Relaxed structures from a DFT study of MoO2Cl2 adsorbed on AlN(10-10), with one NH2 on each top Al and one H on each top N

They can include metastable forms and reference structures, such as a clean host or a free molecule. Learned potentials proposed many of the starting structures, and made any amorphous part.

A slab (Al48Cl2H36MoN60O2), relaxed in r2SCAN+rVV10 with the first 72 atoms held:
149
Lattice="10.556 0 0 -4.6852 8.7729 0 0 0 35" pbc="T T F"
H 1.182 0.505 5
H 3.92 1.971 5
H 6.657 3.428 5
H -1.161 4.895 5
H 1.577 6.352 5
H 4.315 7.818 5
H 2.739 0.37 5.476
H 5.476 1.83 5.475
H 8.215 3.294 5.476
H 0.396 4.754 5.475
H 3.135 6.218 5.476
H 5.872 7.679 5.476
N 1.778 0.233 5.77
N 4.515 1.695 5.77
N 7.253 3.156 5.771
N -0.566 4.62 5.77
N 2.173 6.081 5.771
N 4.91 7.544 5.77
H 8.093 1.277 6.665
H 0.274 2.738 6.665
H 3.012 4.201 6.665
H 5.75 5.662 6.665
H -2.068 7.125 6.665
H 0.67 8.586 6.665
Al 1.391 0.721 7.49
Al 4.128 2.183 7.49
Al 6.866 3.645 7.49
Al -0.952 5.107 7.49
Al 1.786 6.569 7.49
Al 4.524 8.031 7.49
N 8.298 0.921 7.607
N 0.48 2.384 7.607
N 3.218 3.846 7.607
N 5.955 5.308 7.607
N -1.863 6.77 7.607
N 0.875 8.232 7.607
N 3.023 0.95 8.423
N 5.761 2.412 8.423
N -2.057 3.875 8.423
N 0.681 5.337 8.423
N 3.418 6.799 8.423
N -4.4 8.261 8.423
Al 6.633 0.752 8.457
Al 9.371 2.214 8.457
Al 1.553 3.676 8.457
Al 4.29 5.138 8.457
Al 7.028 6.6 8.457
Al -0.79 8.062 8.457
Al 0.003 0.001 10.213
N 6.924 0.212 10.232
Al 2.741 1.463 10.213
N -0.894 1.674 10.232
Al 5.479 2.925 10.213
N 1.843 3.136 10.232
Al -2.339 4.387 10.213
N 4.581 4.598 10.232
Al 0.398 5.849 10.213
N -3.237 6.06 10.232
Al 3.136 7.311 10.213
N -0.499 7.522 10.232
Al 5.278 0.001 11.131
N 1.648 0.213 11.116
Al 8.016 1.463 11.131
N 4.386 1.676 11.116
Al 0.198 2.925 11.131
N 7.124 3.138 11.116
Al 2.936 4.387 11.131
N -0.695 4.6 11.116
Al 5.673 5.849 11.131
N 2.043 6.062 11.116
Al -2.145 7.311 11.131
N 4.781 7.524 11.116
Al 1.369 0.733 12.906
N 8.294 0.943 12.919
Al 4.11 2.195 12.906
N 0.475 2.407 12.922
Al 6.845 3.654 12.906
N 3.213 3.867 12.919
Al -0.972 5.118 12.907
N 5.951 5.329 12.919
Al 1.767 6.58 12.906
N -1.867 6.792 12.919
Al 4.501 8.042 12.906
N 0.872 8.253 12.919
Al 6.65 0.73 13.823
N 3.018 0.944 13.802
Al 9.384 2.191 13.825
N 5.755 2.404 13.808
Al 1.57 3.655 13.825
N -2.065 3.868 13.807
Al 4.305 5.115 13.823
N 0.674 5.331 13.806
Al -3.515 6.58 13.816
N 3.412 6.79 13.808
Al -0.775 8.044 13.816
N -4.409 8.253 13.802
Al 10.542 0.021 15.578
N 6.929 0.211 15.607
Al 2.73 1.486 15.578
N 9.661 1.671 15.614
Al 5.466 2.941 15.588
N 1.848 3.136 15.614
Al 8.193 4.404 15.58
N 4.581 4.594 15.607
Al 0.393 5.876 15.58
N -3.236 6.068 15.611
Al 3.126 7.329 15.588
N -0.504 7.527 15.611
N 1.654 0.2 16.411
N 4.397 1.645 16.428
N 7.134 3.107 16.439
N -0.692 4.592 16.406
N 2.06 6.035 16.439
N 4.797 7.497 16.427
Al 0.207 2.908 16.536
Al 5.682 5.819 16.541
Al -2.147 7.316 16.505
Al 0.614 8.749 16.542
Al 8.035 1.435 16.562
Al 2.949 4.356 16.562
H 1.448 0.583 17.344
H 4.245 1.962 17.39
H 6.979 3.493 17.38
H -0.815 4.823 17.392
H 1.826 6.378 17.38
H 4.618 7.799 17.39
N 8.292 0.927 18.29
N 0.434 2.482 18.279
N 3.227 3.859 18.29
N 6.005 5.256 18.251
N -1.913 6.876 18.347
N 0.901 8.167 18.251
H 5.359 4.531 18.556
H -2.38 5.995 18.574
H -0.921 6.774 18.575
H 1.863 8.302 18.556
H 9.182 0.656 18.686
H 2.957 2.968 18.685
H -0.384 2.277 18.835
H 1.06 3.048 18.835
H 7.713 1.27 19.044
H 3.266 4.531 19.044
H 6.012 5.95 18.988
H 0.319 8.546 18.988
O 2.984 0.685 19.191
O -4.178 8.138 19.188
Mo -2.665 8.28 19.95
Cl -1.753 6.557 21.232
Cl 1.443 0.591 21.888

A slab (Al48Cl2H36MoN60O2), relaxed in r2SCAN+rVV10 with the first 72 atoms held:
149
Lattice="10.556 0 0 -4.6852 8.7729 0 0 0 35" pbc="T T F"
H 1.182 0.505 5
H 3.92 1.971 5
H 6.657 3.428 5
H -1.161 4.895 5
H 1.577 6.352 5
H 4.315 7.818 5
H 2.739 0.37 5.476
H 5.476 1.83 5.475
H 8.215 3.294 5.476
H 0.396 4.754 5.475
H 3.135 6.218 5.476
H 5.872 7.679 5.476
N 1.778 0.233 5.77
N 4.515 1.695 5.77
N 7.253 3.156 5.771
N -0.566 4.62 5.77
N 2.173 6.081 5.771
N 4.91 7.544 5.77
H 8.093 1.277 6.665
H 0.274 2.738 6.665
H 3.012 4.201 6.665
H 5.75 5.662 6.665
H -2.068 7.125 6.665
H 0.67 8.586 6.665
Al 1.391 0.721 7.49
Al 4.128 2.183 7.49
Al 6.866 3.645 7.49
Al -0.952 5.107 7.49
Al 1.786 6.569 7.49
Al 4.524 8.031 7.49
N 8.298 0.921 7.607
N 0.48 2.384 7.607
N 3.218 3.846 7.607
N 5.955 5.308 7.607
N -1.863 6.77 7.607
N 0.875 8.232 7.607
N 3.023 0.95 8.423
N 5.761 2.412 8.423
N -2.057 3.875 8.423
N 0.681 5.337 8.423
N 3.418 6.799 8.423
N -4.4 8.261 8.423
Al 6.633 0.752 8.457
Al 9.371 2.214 8.457
Al 1.553 3.676 8.457
Al 4.29 5.138 8.457
Al 7.028 6.6 8.457
Al -0.79 8.062 8.457
Al 0.003 0.001 10.213
N 6.924 0.212 10.232
Al 2.741 1.463 10.213
N -0.894 1.674 10.232
Al 5.479 2.925 10.213
N 1.843 3.136 10.232
Al -2.339 4.387 10.213
N 4.581 4.598 10.232
Al 0.398 5.849 10.213
N -3.237 6.06 10.232
Al 3.136 7.311 10.213
N -0.499 7.522 10.232
Al 5.278 0.001 11.131
N 1.648 0.213 11.116
Al 8.016 1.463 11.131
N 4.386 1.676 11.116
Al 0.198 2.925 11.131
N 7.124 3.138 11.116
Al 2.936 4.387 11.131
N -0.695 4.6 11.116
Al 5.673 5.849 11.131
N 2.043 6.062 11.116
Al -2.145 7.311 11.131
N 4.781 7.524 11.116
Al 1.37 0.728 12.906
N 8.293 0.944 12.918
Al 4.11 2.193 12.908
N 0.476 2.404 12.917
Al 6.843 3.654 12.913
N 3.22 3.87 12.915
Al -0.977 5.118 12.905
N 5.954 5.33 12.921
Al 1.765 6.584 12.906
N -1.867 6.792 12.921
Al 4.502 8.042 12.905
N 0.873 8.258 12.922
Al 6.648 0.737 13.829
N 3.015 0.942 13.8
Al 9.383 2.191 13.815
N 5.747 2.408 13.82
Al 1.572 3.659 13.797
N -2.063 3.867 13.811
Al 4.311 5.119 13.822
N 0.671 5.328 13.799
Al -3.51 6.577 13.829
N 3.412 6.792 13.804
Al -0.774 8.043 13.823
N 6.149 8.25 13.805
Al 10.543 0.005 15.582
N 6.94 0.228 15.614
Al 2.735 1.471 15.578
N -0.882 1.67 15.603
Al 5.457 2.939 15.612
N 1.862 3.14 15.583
Al 8.198 4.407 15.592
N 4.58 4.604 15.616
Al 0.375 5.877 15.573
N -3.231 6.066 15.622
Al 3.122 7.343 15.578
N -0.494 7.531 15.612
N 1.65 0.188 16.421
N 7.133 3.112 16.431
N -0.675 4.565 16.434
N 2.039 6.051 16.406
N 4.784 7.494 16.435
N 4.378 1.653 16.452
Al 0.22 2.913 16.455
Al 2.93 4.397 16.487
Al 8.043 1.456 16.562
Al 5.691 5.83 16.563
Al -2.119 7.297 16.559
Al 0.621 8.763 16.55
H 1.801 6.406 17.346
H 1.514 0.542 17.371
H 4.112 1.81 17.446
H 6.923 3.477 17.372
H -0.857 4.9 17.39
H 4.583 7.876 17.372
O 0.685 2.452 18.092
N 1.047 8.256 18.238
N 8.49 0.983 18.265
N 3.096 4.147 18.344
N 6.054 5.27 18.254
N -1.756 6.819 18.27
H 9.41 1.228 18.615
H 3.938 3.652 18.623
H 6.997 5.411 18.596
H -0.805 6.821 18.62
H 2 8.35 18.565
H 3.147 5.055 18.8
H 7.852 1.147 19.034
H 5.433 5.321 19.049
H 0.431 8.408 19.023
H -2.378 6.948 19.055
N 2.986 1.662 19.248
H 2.556 0.739 19.307
O 0.885 4.742 19.521
Mo 1.486 3.148 19.587
H 3.695 1.682 19.974
Cl 0.161 1.991 21.058
Cl 2.986 3.779 21.352

A slab (Al48H36N60), relaxed in r2SCAN+rVV10 with the first 72 atoms held:
144
Lattice="10.556 0 0 -4.6852 8.7729 0 0 0 31" pbc="T T F"
H 1.182 0.505 5
H 3.92 1.971 5
H 6.657 3.428 5
H -1.161 4.895 5
H 1.577 6.352 5
H 4.315 7.818 5
H 2.739 0.37 5.476
H 5.476 1.83 5.475
H 8.215 3.294 5.476
H 0.396 4.754 5.475
H 3.135 6.218 5.476
H 5.872 7.679 5.476
N 1.778 0.233 5.77
N 4.515 1.695 5.77
N 7.253 3.156 5.771
N -0.566 4.62 5.77
N 2.173 6.081 5.771
N 4.91 7.544 5.77
H 8.093 1.277 6.665
H 0.274 2.738 6.665
H 3.012 4.201 6.665
H 5.75 5.662 6.665
H -2.068 7.125 6.665
H 0.67 8.586 6.665
Al 1.391 0.721 7.49
Al 4.128 2.183 7.49
Al 6.866 3.645 7.49
Al -0.952 5.107 7.49
Al 1.786 6.569 7.49
Al 4.524 8.031 7.49
N 8.298 0.921 7.607
N 0.48 2.384 7.607
N 3.218 3.846 7.607
N 5.955 5.308 7.607
N -1.863 6.77 7.607
N 0.875 8.232 7.607
N 3.023 0.95 8.423
N 5.761 2.412 8.423
N -2.057 3.875 8.423
N 0.681 5.337 8.423
N 3.418 6.799 8.423
N -4.4 8.261 8.423
Al 6.633 0.752 8.457
Al 9.371 2.214 8.457
Al 1.553 3.676 8.457
Al 4.29 5.138 8.457
Al 7.028 6.6 8.457
Al -0.79 8.062 8.457
Al 0.003 0.001 10.213
N 6.924 0.212 10.232
Al 2.741 1.463 10.213
N -0.894 1.674 10.232
Al 5.479 2.925 10.213
N 1.843 3.136 10.232
Al -2.339 4.387 10.213
N 4.581 4.598 10.232
Al 0.398 5.849 10.213
N -3.237 6.06 10.232
Al 3.136 7.311 10.213
N -0.499 7.522 10.232
Al 5.278 0.001 11.131
N 1.648 0.213 11.116
Al 8.016 1.463 11.131
N 4.386 1.676 11.116
Al 0.198 2.925 11.131
N 7.124 3.138 11.116
Al 2.936 4.387 11.131
N -0.695 4.6 11.116
Al 5.673 5.849 11.131
N 2.043 6.062 11.116
Al -2.145 7.311 11.131
N 4.781 7.524 11.116
Al 1.371 0.733 12.906
N 8.292 0.943 12.92
Al 4.109 2.195 12.906
N 0.474 2.405 12.92
Al 6.846 3.657 12.906
N 3.212 3.867 12.92
Al -0.972 5.119 12.906
N 5.949 5.329 12.92
Al 1.766 6.581 12.906
N -1.869 6.791 12.92
Al 4.504 8.043 12.906
N 0.869 8.254 12.92
Al 6.646 0.73 13.822
N 3.018 0.944 13.805
Al 9.384 2.192 13.823
N 5.755 2.406 13.805
Al 1.566 3.654 13.822
N -2.063 3.869 13.805
Al 4.303 5.116 13.823
N 0.675 5.331 13.805
Al 7.041 6.578 13.822
N 3.413 6.793 13.804
Al -0.777 8.04 13.822
N -4.405 8.255 13.805
Al -0.007 0.024 15.579
N 6.915 0.21 15.612
Al 2.73 1.486 15.579
N 9.653 1.672 15.612
Al 5.468 2.949 15.579
N 1.835 3.134 15.612
Al -2.351 4.41 15.579
N 4.573 4.597 15.612
Al 0.388 5.873 15.58
N 7.31 6.059 15.612
Al 3.125 7.335 15.579
N -0.507 7.521 15.612
N 1.663 0.196 16.429
N 4.401 1.659 16.429
N 7.139 3.121 16.429
N -0.68 4.584 16.428
N 2.058 6.045 16.428
N 4.796 7.508 16.428
Al 8.014 1.44 16.544
Al 0.196 2.902 16.545
Al 2.933 4.364 16.544
Al 5.671 5.826 16.545
Al -2.147 7.288 16.544
Al 0.591 8.751 16.545
H 1.481 0.567 17.371
H 4.22 2.028 17.371
H 6.956 3.491 17.37
H -0.86 4.952 17.371
H 1.876 6.415 17.37
H 4.616 7.877 17.371
N 8.205 0.847 18.264
N 0.385 2.308 18.265
N 3.125 3.772 18.264
N 5.862 5.231 18.264
N -1.954 6.696 18.264
N 0.782 8.154 18.264
H 7.56 0.12 18.558
H -0.267 1.588 18.559
H 2.479 3.046 18.558
H 5.209 4.512 18.559
H -2.6 5.971 18.558
H 0.128 7.435 18.558
H 5.575 0.027 19.034
H 8.303 1.494 19.035
H 0.492 2.954 19.035
H 3.224 4.419 19.035
H 5.972 5.877 19.035
H -1.856 7.345 19.034
